{"compound": "lithium lanthanum niobium oxide LiLa2NbO6", "space_group": "P2_1/c, no. 14", "method": "DFT (r2SCAN)", "average electron effective mass [m_e]": 2.13}